cleavage of the Si–H bond in SiH(SiH3)2-H (Si cluster model) by aqueous HF2⁻, 4 additional explicit water molecules, 1 M etchant, associative mechanism; ωB97M-V/SMD//B3LYP-D4 (remark: this method missed its lab check; the change with temperature is unreliable); effective activation Gibbs energy at 80 °C (maximum rise above the lowest preceding minimum, reactants included) 88.5 kJ mol⁻¹; log₁₀(k_TST/s⁻¹) per bond (80 °C, [etchant] = 1 M) -0.2
the aqueous cleavage of the Y-O bond of Y(OH)2(H2O)-OY(OH)2(H2O) (a cluster model of Y2O3) by F⁻, 3 further explicit waters, etchant at 1 mol/L, a path on which the metal first binds the new group; ωB97M-V/SMD//B3LYP-D4 (remark: this method missed its lab check; the change with temperature is unreliable; the metal has fewer neighbors than in many solids, so may react far more easily than its film; the metal may hold too few waters; ωB97M-V's barriers on metals are below measured ones; forms with a further bridge, which can be much lower, were left out); effective activation Gibbs energy at 80 °C (maximum rise above the lowest preceding minimum, reactants included) 72.5 kJ mol⁻¹; log₁₀(k_TST/s⁻¹) per bond (80 °C, [etchant] = 1 M) 2.1
the aqueous cleavage of the Sn-O bond of Sn(OH)3-OGa(OH)2(H2O) (a cluster model of an oxide of In, Ga, Zn or Sn, such as IGZO or ITO) by HCl, 3 further explicit waters, etchant at 1 mol/L, its parts already together, a path on which the metal first binds the new group; ωB97M-V/SMD//B3LYP-D4 (remark: this method missed its lab check; the change with temperature is unreliable; the metal has fewer neighbors than in many solids, so may react far more easily than its film; the metal may hold too few waters; ωB97M-V's barriers on metals are below measured ones; forms with a further bridge, which can be much lower, were left out); effective activation Gibbs energy at 80 °C (maximum rise above the lowest preceding minimum, reactants included) 52.7 kJ mol⁻¹; decadic logarithm of the Eyring–Polanyi rate per bond in s⁻¹ at 80 °C with the pre-formed etchant complex at 1 mol dm⁻³ 5.1
reaction of HF with GeF3–SnH3 (model compound for GeSn) that cleaves the Ge–Sn linkage in aqueous solution, 3 additional explicit water molecules, 1 M etchant, associative mechanism; ωB97M-V/SMD//B3LYP-D4 (remark: this method missed its lab check; the change with temperature is unreliable); effective activation Gibbs energy at 80 °C (maximum rise above the lowest preceding minimum, reactants included) 198.7 kJ mol⁻¹; log₁₀(k_TST/s⁻¹) per bond (80 °C, [etchant] = 1 M) -16.5
InF2(H2O)–OIn(OH)2(H2O) + H2O (aqueous In–O cleavage, In2O3 cluster model), +3 explicit H2O, pure H2O, hydrolysis; ωB97M-V/SMD//B3LYP-D4 (remark: this method missed its lab check; the change with temperature is unreliable; the metal has fewer neighbors than in many solids, so may react far more easily than its film; the metal may hold too few waters; ωB97M-V's barriers on metals are below measured ones; forms with a further bridge, which can be much lower, were left out); effective activation Gibbs energy at 80 °C (maximum rise above the lowest preceding minimum, reactants included) 53.4 kJ mol⁻¹; log10 of the per-bond transition state theory rate in s⁻¹ at 80 °C in pure H2O 5.0; effective activation Gibbs energy at 160 °C (maximum rise above the lowest preceding minimum, reactants included) 54.9 kJ mol⁻¹; log10 of the per-bond transition state theory rate in s⁻¹ at 160 °C in pure H2O 6.3
the aqueous cleavage of the Ge-Sn bond of GeF3-SnH3 (a cluster model of GeSn) by F⁻, 3 further explicit waters, etchant at 1 mol/L, associative path; ωB97M-V/SMD//B3LYP-D4 (remark: this method missed its lab check; the change with temperature is unreliable); effective activation Gibbs energy at 80 °C (maximum rise above the lowest preceding minimum, reactants included) 127.7 kJ mol⁻¹; log₁₀(k_TST/s⁻¹) per bond (80 °C, [etchant] = 1 M) -6.0
Si–Si bond breaking by HF attack on Si(SiH3)(OH)F-SiH3 in water (cluster model for Si), 3 additional explicit water molecules, 1 M etchant, associative mechanism; ωB97M-V/SMD//B3LYP-D4 (remark: this method missed its lab check; the change with temperature is unreliable); effective activation Gibbs energy at 80 °C (maximum rise above the lowest preceding minimum, reactants included) 84.8 kJ mol⁻¹; log₁₀(k_TST/s⁻¹) per bond (80 °C, [etchant] = 1 M) 0.3
the aqueous cleavage of the Si-Si bond of SiH2(OH)-Si(GeH3)3 (a cluster model of SiGe) by OH⁻, 3 further explicit waters, etchant at 1 mol/L, associative path; ωB97M-V/SMD//B3LYP-D4 (remark: this method missed its lab check; the change with temperature is unreliable); effective activation Gibbs energy at 80 °C (maximum rise above the lowest preceding minimum, reactants included) 52.1 kJ mol⁻¹; log₁₀(k_TST/s⁻¹) per bond (80 °C, [etchant] = 1 M) 5.2
aqueous-phase HF attack cleaving the B–O linkage of a B(OH)2-OSi(OH)3 cluster representing borosilicate glass, 3 additional explicit water molecules, 1 M etchant, associative mechanism; ωB97M-V/SMD//B3LYP-D4 (remark: this method missed its lab check; the change with temperature is unreliable); effective activation Gibbs energy at 80 °C (maximum rise above the lowest preceding minimum, reactants included) 61.6 kJ mol⁻¹; log₁₀(k_TST/s⁻¹) per bond (80 °C, [etchant] = 1 M) 3.7
aqueous cleavage of the Sb-O bond of Sb(OH)2-OSb(OH)2 (a cluster model of the native oxide of a III-V compound of Sb) by F⁻, 3 additional explicit water molecules, 1 M etchant, associative mechanism; ωB97M-V/SMD//B3LYP-D4 (remark: this method missed its lab check; the change with temperature is unreliable); effective activation Gibbs energy at 80 °C (maximum rise above the lowest preceding minimum, reactants included) 79.2 kJ mol⁻¹; log₁₀(k_TST/s⁻¹) per bond (80 °C, [etchant] = 1 M) 1.2
SiH2(NH2)–NHSiH3 + H3PO4 reaction in water (Si–N cleavage, cluster model of H-rich nitride or polysilazane), 3 additional explicit water molecules, 1 M etchant, associative mechanism; ωB97M-V/SMD//B3LYP-D4 (remark: this method missed its lab check; the change with temperature is unreliable; probably overstates the barrier, as another protonated group would leave first; ωB97M-V's Si-N barriers are far below those from measured etch rates); effective activation Gibbs energy at 80 °C (maximum rise above the lowest preceding minimum, reactants included) 38.1 kJ mol⁻¹; log₁₀(k_TST/s⁻¹) per bond (80 °C, [etchant] = 1 M) 7.2; effective activation Gibbs energy at 160 °C (maximum rise above the lowest preceding minimum, reactants included) 39.9 kJ mol⁻¹; log₁₀(k_TST/s⁻¹) per bond (160 °C, [etchant] = 1 M) 8.1
HF2⁻-mediated In–O bond breaking with NH4⁺ participation in the In2O3 model compound In(OH)2(H2O)-OIn(OH)2(H2O) in water, 3 more waters included explicitly, 1 mol dm⁻³ etchant with its components already associated, metal first takes up the new ligand; ωB97M-V/SMD//B3LYP-D4 (remark: this method missed its lab check; the change with temperature is unreliable; rough, as its top isn't a saddle; the metal has fewer neighbors than in many solids, so may react far more easily than its film; the metal may hold too few waters; ωB97M-V's barriers on metals are below measured ones; forms with a further bridge, which can be much lower, were left out); effective activation Gibbs energy at 80 °C (maximum rise above the lowest preceding minimum, reactants included) 47.7 kJ mol⁻¹; decadic logarithm of the Eyring–Polanyi rate per bond in s⁻¹ at 80 °C with the pre-formed etchant complex at 1 mol dm⁻³ 5.8
the aqueous cleavage of the Ge-Ge bond of Ge(GeH3)3-GeH3 (a cluster model of germanium) by F⁻, 3 further explicit waters, etchant at 1 mol/L, direct path with no adduct; ωB97M-V/SMD//B3LYP-D4 (remark: this method missed its lab check; the change with temperature is unreliable; ωB97M-V's barriers for Ge and SiGe are far above those from measured etch rates); effective activation Gibbs energy at 80 °C (maximum rise above the lowest preceding minimum, reactants included) 180.0 kJ mol⁻¹; log₁₀(k_TST/s⁻¹) per bond (80 °C, [etchant] = 1 M) -13.8
Si–N bond cleavage by F⁻ in the silicon nitride cluster model Si(OH)3-NHSi(OH)3 in aqueous solution, 3 additional explicit water molecules, 1 M etchant, associative mechanism; ωB97M-V/SMD//B3LYP-D4 (remark: this method missed its lab check; the change with temperature is unreliable; ωB97M-V's Si-N barriers are far below those from measured etch rates); effective activation Gibbs energy at 80 °C (maximum rise above the lowest preceding minimum, reactants included) 66.3 kJ mol⁻¹; log₁₀(k_TST/s⁻¹) per bond (80 °C, [etchant] = 1 M) 3.1
the aqueous cleavage of the V-O bond of VO(OH)2-OVO(OH)2 (a cluster model of V2O5) by water, 3 further explicit waters, in pure water, hydrolysis; ωB97M-V/SMD//B3LYP-D4 (remark: this method missed its lab check; the change with temperature is unreliable; the metal has fewer neighbors than in many solids, so may react far more easily than its film; the metal may hold too few waters; ωB97M-V's barriers on metals are below measured ones; forms with a further bridge, which can be much lower, were left out); effective activation Gibbs energy at 80 °C (maximum rise above the lowest preceding minimum, reactants included) 78.9 kJ mol⁻¹; log10 of the per-bond transition state theory rate in s⁻¹ at 80 °C in pure H2O 1.2; effective activation Gibbs energy at 160 °C (maximum rise above the lowest preceding minimum, reactants included) 96.0 kJ mol⁻¹; log10 of the per-bond transition state theory rate in s⁻¹ at 160 °C in pure H2O 1.4
wet-etch step in which aqueous HF2⁻ breaks the Ti-O bond of the TiO2 cluster model TiF3-OTi(OH)3, 3 added explicit waters, c(etchant) = 1 mol/L, via initial addition of the new group to the metal; ωB97M-V/SMD//B3LYP-D4 (remark: this method missed its lab check; the change with temperature is unreliable; the metal has fewer neighbors than in many solids, so may react far more easily than its film; the metal may hold too few waters; ωB97M-V's barriers on metals are below measured ones; forms with a further bridge, which can be much lower, were left out); effective activation Gibbs energy at 80 °C (maximum rise above the lowest preceding minimum, reactants included) 45.9 kJ mol⁻¹; log₁₀(k_TST/s⁻¹) per bond (80 °C, [etchant] = 1 M) 6.1
aqueous reaction of HF with Zr(OH)3-NH2 (a model cluster for the oxidised surface of zirconium nitride) that breaks the Zr–N bond, 3 added explicit waters, c(etchant) = 1 mol/L, via initial addition of the new group to the metal; ωB97M-V/SMD//B3LYP-D4 (remark: this method missed its lab check; the change with temperature is unreliable; the metal has fewer neighbors than in many solids, so may react far more easily than its film; the metal may hold too few waters; ωB97M-V's barriers on metals are below measured ones); effective activation Gibbs energy at 80 °C (maximum rise above the lowest preceding minimum, reactants included) 50.1 kJ mol⁻¹; log₁₀(k_TST/s⁻¹) per bond (80 °C, [etchant] = 1 M) 5.5
Si–H bond cleavage by water, assisted by aqueous HF, in SiH(SiH3)2-H (a cluster model of Si), 3 additional explicit water molecules, 1 M etchant, associative mechanism; ωB97M-V/SMD//B3LYP-D4 (remark: this method missed its lab check; the change with temperature is unreliable); effective activation Gibbs energy at 80 °C (maximum rise above the lowest preceding minimum, reactants included) 144.3 kJ mol⁻¹; log₁₀(k_TST/s⁻¹) per bond (80 °C, [etchant] = 1 M) -8.5
wet-etch reaction in which aqueous OH⁻ breaks the Si-Si bond of silicon modeled as a SiH2(OH)-SiF3 cluster, 3 additional explicit water molecules, 1 M etchant, associative mechanism; ωB97M-V/SMD//B3LYP-D4 (remark: this method missed its lab check; the change with temperature is unreliable); effective activation Gibbs energy at 80 °C (maximum rise above the lowest preceding minimum, reactants included) 52.7 kJ mol⁻¹; log₁₀(k_TST/s⁻¹) per bond (80 °C, [etchant] = 1 M) 5.1
aqueous-phase H3PO4 attack cleaving the B–O linkage of a B(OH)F-OSi(OH)3 cluster representing borosilicate glass, 3 additional explicit water molecules, 1 M etchant, associative mechanism; ωB97M-V/SMD//B3LYP-D4 (remark: this method missed its lab check; the change with temperature is unreliable); effective activation Gibbs energy at 80 °C (maximum rise above the lowest preceding minimum, reactants included) 55.4 kJ mol⁻¹; log₁₀(k_TST/s⁻¹) per bond (80 °C, [etchant] = 1 M) 4.7; effective activation Gibbs energy at 160 °C (maximum rise above the lowest preceding minimum, reactants included) 74.4 kJ mol⁻¹; log₁₀(k_TST/s⁻¹) per bond (160 °C, [etchant] = 1 M) 4.0
splitting by F⁻, with water as the solvent, of the Zr–N bond in the ZrF3-NHZr(OH)3 cluster used to model the oxidised surface of a nitride of zirconium, 3 added explicit waters, c(etchant) = 1 mol/L, via initial addition of the new group to the metal; ωB97M-V/SMD//B3LYP-D4 (remark: this method missed its lab check; the change with temperature is unreliable; the metal has fewer neighbors than in many solids, so may react far more easily than its film; the metal may hold too few waters; ωB97M-V's barriers on metals are below measured ones; forms with a further bridge, which can be much lower, were left out); effective activation Gibbs energy at 80 °C (maximum rise above the lowest preceding minimum, reactants included) 86.1 kJ mol⁻¹; log₁₀(k_TST/s⁻¹) per bond (80 °C, [etchant] = 1 M) 0.1
HF-induced Ge–H bond breaking in the SiGe model cluster Ge(SiH3)(OH)2–H in water, direct mechanism with no adduct intermediate, 3 additional explicit waters, etchant concentration 1 mol/L; ωB97M-V/SMD//B3LYP-D4 (remark: this method missed its lab check; the change with temperature is unreliable; a lower path may exist; ωB97M-V's barriers for Ge and SiGe are far above those from measured etch rates); effective activation Gibbs energy at 80 °C (maximum rise above the lowest preceding minimum, reactants included) 125.6 kJ mol⁻¹; log₁₀(k_TST/s⁻¹) per bond (80 °C, [etchant] = 1 M) -5.7
aqueous cleavage of the Ge-O bond of Ge(GeH3)3-OGeH3 (a cluster model of germanium's native oxide) by OH⁻, 3 additional explicit water molecules, 1 M etchant, associative mechanism; ωB97M-V/SMD//B3LYP-D4 (remark: this method missed its lab check; the change with temperature is unreliable; rough, as its top isn't a saddle); effective activation Gibbs energy at 80 °C (maximum rise above the lowest preceding minimum, reactants included) 45.3 kJ mol⁻¹; log₁₀(k_TST/s⁻¹) per bond (80 °C, [etchant] = 1 M) 6.2
aqueous cleavage of the B-O bond of B(OH)2-OH by H2O2 (keeping its O-O bond), 3 additional explicit water molecules, 1 M etchant, associative mechanism; ωB97M-V/SMD//B3LYP-D4 (remark: this method missed its lab check; the change with temperature is unreliable); effective activation Gibbs energy at 80 °C (maximum rise above the lowest preceding minimum, reactants included) 72.4 kJ mol⁻¹; log₁₀(k_TST/s⁻¹) per bond (80 °C, [etchant] = 1 M) 2.2